DFT results

Calculations on Cd4 Mg2 S5 Se1 (P3m1, No. 156) with LDA yield a mean atomic volume of 24.1 Å³ per atom.
With WC, we obtain for Br2 Cs1 F1 (P4/mmm, No. 123) a mean atomic volume of 32.8 Å³ per atom.
Calculations on Ga1 In3 Se2 Te2 (P3m1, No. 156) (ε_[1-100] = -2%, uniaxial) with PBE+D3(BJ) yield a mean atomic volume of 30.5 Å³ per atom.
Calculations on As8 B5 In3 (Pm, No. 6) with PBE yield a mean atomic volume of 19.6 Å³ per atom.